First-principles data

When a Si dangling bond (backed by three Si, a centre of the Pb family) near the interface of SiO2 on Si0.75Ge0.25(110) strained to Si (0.9 Å into the Si0.75Ge0.25 from interface 1, total charge +1, reaction: Si-H → bare Si + H in a nearby bond) is calculated with r²SCAN (remark: one path at one site in one model; the same calculation in HSE06 missed its lab check), the transition-state energy relative to the neutral passivated site and a hole at the valence-band top of Si0.75Ge0.25 is 2.77 eV and the E_final (ref. neutral passivated site + h⁺ at the Si0.75Ge0.25 VBM) is 2.08 eV.